DFT results

- first transition state (TS1) for breaking the Si-N bond of the Si3N4 model cluster Si(NHSiH3)2(NH2)-NHSiH3 with HF in water, 3 further explicit waters, etchant at 1 mol/L, associative path; at this point: Si-F forms: B3LYP-D4/C-PCM r(Si–N_leaving) 1.707 angstrom, imaginary frequency (absolute value) 95 cm-1, Si-F distance (forming bond) 2.316 angstrom, entering group–reaction centre–leaving group angle 78 degrees
- InGaZnO4 in the amorphous state, Ga atom (bonded to 6 O at 1.90 to 2.15 Å), sample 4, generated by quenching, no defect introduced: HSE06 on r2SCAN geometries (remark: such values missed their lab check; a learned potential made the glass) ⁷¹Ga quadrupolar coupling constant C_Q -6.8 MHz
- MoOCl4 adsorbed on Mo(110) precovered with 5.3 H per nm², 1.12 nm² cell: rev-vdW-DF2 (remark: an adsorbed state may be short-lived; it may split as it lands) shortest adsorbate-surface Mo-Mo bond length 2.49 angstrom, shortest adsorbate-to-substrate Cl–Mo bond distance 2.52 angstrom, shortest adsorbate-to-substrate O–Mo bond distance 2.05 angstrom, longest intra-adsorbate Mo-Cl bond length 2.61 angstrom, internal Mo-O bond length of the adsorbate 2.40 angstrom
- ZnEt2 adsorbed on amorphous SiO2 with 2.1 OSiMe3 and 2.1 OH per nm², adsorbed without dissociation, 0.69/nm²: HSE06-D3//r2SCAN+rVV10 (remark: not checked against measurements; one small patch, and a learned potential made the glass; the surface is metastable, as it has a lower form) adsorption energy (negative if bound) -0.89 eV
- CO2 on the TiN(111) surface passivated by 1 ML of oxygen in the next nitrogen lattice sites, a third of it O-H groups and the rest bare O, adsorbed without dissociation, 1.08/nm²: r2SCAN+rVV10 (remark: an idealized termination) shortest donor-H-to-acceptor distance in O-H···O hydrogen bonds from the surface 2.04 angstrom, largest change in C-O bond length on adsorption 0.000 angstrom
- one Bi adatom on free-standing monolayer 1T-PtSe2 with one Pt vacancy, adatom site after deposition from below: r2SCAN+rVV10 (remark: this method missed its lab check) out-of-plane position relative to the sheet center plane -1.72 angstrom
- the aqueous cleavage of the Si-O bond of Si(OH)3-OH by HF with H3O⁺, 3 further explicit waters, etchant at 1 mol/L, its parts already together, associative path: ωB97M-V/C-PCM//B3LYP-D4 (remark: this method missed its lab check; the change with temperature is unreliable) log10 k (Eyring, per bond, k in s⁻¹, 80 °C, 1 M preassociated etchant) 1.4
- the gas-phase dissociative ionization e⁻ + GeCpCl3 → GeCl3 + Cp⁺ + 2 e⁻: B2GP-PLYP-D3(BJ)//ωB97X-D3(BJ) (remark: not checked against measurements) 0 K thermochemical limit for the reaction 10.88 eV